Rb2AcUS4 (rubidium actinium uranium sulfide) (P2/m); r²SCAN+rVV10 shifted to the HSE06 gap; index of refraction for b-polarized light (589 nm) 1.88; n (λ = 589 nm, E at 3° to a) 1.98; refractive index (589 nm, nearly ⊥ ab plane) 2.08
BaPdP (barium palladium phosphide) (P2_13); r²SCAN; formation energy from the elements -1.1 eV atom⁻¹
Pd-Cu compound PdCu7 (Fm-3m); r²SCAN; atomic volume 12 A^3/atom
C12H18F4O6 (P21212); r²SCAN+rVV10; formation energy from the elements -0.6 eV atom⁻¹
YMg2Cr3S8 (yttrium magnesium chromium sulfide) (R-3m); r²SCAN; density of states effective mass for electrons 3.7 m_0; effective conduction band density of states (300 K) 1.8e+20 cm⁻³; spacing of the two lowest conduction bands in the spin channel of the CBM 0.06 eV; hole mass 3.8 m_0; hole density-of-states effective mass 9.2 m_0; effective DOS N_v (T = 300 K) 7e+20 cm⁻³
K4U3HfS8 (R-3m); r²SCAN+rVV10; absolute local spin moment on U including SOC 2.34 μB; absolute local spin moment on Hf including SOC 0.23 μB
Fe12CoGe3 (iron cobalt germanide) (Pm-3m); r²SCAN; nearest-neighbour Fe–Fe distance 2.47 Å; first-neighbor distance r(Fe–Ge) 2.51 Å; first-neighbor distance r(Fe–Co) 2.52 Å
CaZrO3 (R-3); r²SCAN; density of states effective mass for electrons 11 m_0; effective conduction band density of states (300 K) 9.8e+20 cm⁻³; E_CB2 − E_CB1 0.01 eV; hole mass 4.6 m_0; hole density-of-states effective mass 16 m_0; effective DOS N_v (T = 300 K) 1.6e+21 cm⁻³
FeAuI4 (iron gold iodide) (I-4); r²SCAN+U+rVV10; mean Fe Bader volume 14.3 Å^3; mean Au Bader volume 28.3 Å^3; mean I Bader volume 44.1 Å^3
MgPd2Si2 (Fmmm); r²SCAN; mean Mg Bader volume 6.7 Å^3; mean Pd Bader volume 20.7 Å^3; mean Si Bader volume 16.8 Å^3
PtSe2 (R-3m); r²SCAN+rVV10; bulk elastic modulus 43 GPa
CaCrSiO5 (C2/c); r²SCAN+U; first-neighbor distance r(Si–O) 1.63 Å; first-neighbor distance r(Cr–O) 1.79 Å; first-neighbor distance r(Ca–O) 2.35 Å
La4Pd3Zn (Pmm2); r²SCAN; reflectance at a wavelength of 450 nm 43 %; reflectance at a wavelength of 550 nm 49 %; reflectance at a wavelength of 633 nm 54 %; reflectance at a wavelength of 650 nm 54 %
Ta-Nb-Ru compound TaNb5Ru4 (C2/m); r²SCAN; C46 5.1 GPa
Y2Ni6B (yttrium nickel boride) (R-3m); r²SCAN; N_4d(E_F) of Y in states/(eV·Y atom) 0.14; N_3d(E_F) of Ni in states/(eV·Ni atom) 0.35; N_2p(E_F) of B in states/(eV·B atom) 0.41
BaMg2OsH8 (barium magnesium osmium hydride) (P4_2/mmc); r²SCAN; VB1–VB2 splitting 0.00 eV
Nb2FeCoIr2Zn2 (P-4m2); r²SCAN; average net Bader charge per Nb atom 1.30 e; average net Bader charge per Fe atom 0.06 e; average net Bader charge per Co atom -0.12 e; average net Bader charge per Ir atom -1.52 e; average net Bader charge per Zn atom 0.25 e
Pd5InS (palladium indium sulfide) (P4/mmm); r²SCAN; 4d orbital population per Pd atom (occupied states) 9.3; occupied Pd 4d band centre relative to E_F -3.09 eV; 5s orbital population per In atom (occupied states) 1.1; occupied In 5s band centre relative to E_F -6.41 eV; 5p orbital population per In atom (occupied states) 1.9; occupied In 5p band centre relative to E_F -4.01 eV
Au2SnAs (R-3m); r²SCAN; formation energy from the elements 0.0 eV atom⁻¹
TaNb2As (tantalum niobium arsenide) (I-4); r²SCAN; average net Bader charge per Ta atom 0.38 e; average net Bader charge per Nb atom 0.58 e; average net Bader charge per As atom -1.54 e
SrIrF6 (strontium iridium fluoride) (C2/m); r²SCAN; net magnetic moment μ 0.1 μB per atom
Ge2VF8 (P-1); r²SCAN+U+rVV10; formation energy from the elements -2.5 eV atom⁻¹
In2GaCrO6 (indium gallium chromium oxide) (R3); r²SCAN+U; bulk elastic modulus 193 GPa
Sm2Mo2C3 (C2/m); r²SCAN; C44 57.4 GPa; C55 66.3 GPa; C66 80.3 GPa; C15 -29.5 GPa; C25 6.5 GPa; C35 7.4 GPa
LiH2As3O9 (P2_1/c); r²SCAN; E above hull 3 meV atom⁻¹; atomisation energy per atom 4.05 eV atom⁻¹; ρ 3.41 g cm⁻³
Ce-Gd-Ru compound Ce2GdRu2 (C2/c); r²SCAN; net magnetic moment μ 0.0 μB per atom
SrPtSn2Ge (strontium platinum tin germanide) (I4mm), 119Sn Mössbauer spectrum; r²SCAN; Sn Mössbauer shift δ (w.r.t. CaSnO3 or SnO2) 2.14 mm/s; tin quadrupole splitting Δ -1.62 mm/s; EFG tensor eigenvalue V_zz for Sn 19.4 ×10²¹ V/m²; Sn-site field-gradient asymmetry parameter 0.20
Ca-Pd-Pt compound Ca3PdPt2 (Cmmm); r²SCAN; atomic volume 21 A^3/atom
Sr3Pd4Ge2 (strontium palladium germanide) (C2/m); r²SCAN; real part of the dielectric constant at a wavelength of 633 nm 0.09; absorptive part ε_2 of the complex permittivity for 633 nm light 11
C13H32Br2N2O2 (P1); r²SCAN+rVV10; C24 0.6 GPa; C25 -0.4 GPa; C26 -0.8 GPa; C34 -1.4 GPa; C35 3.0 GPa; C36 -0.5 GPa
Ba2NiNbO6 (barium nickel niobium oxide) (Fm-3m); r²SCAN+U; saturation magnetisation μ_0M_s 0.089 T; DOS spin polarization at E_F 100 %
Bi3TiSbO9 (P21); r²SCAN; mean Bi Bader volume 17.9 Å^3; mean Ti Bader volume 7.3 Å^3; mean Sb Bader volume 9.1 Å^3; mean O Bader volume 13.0 Å^3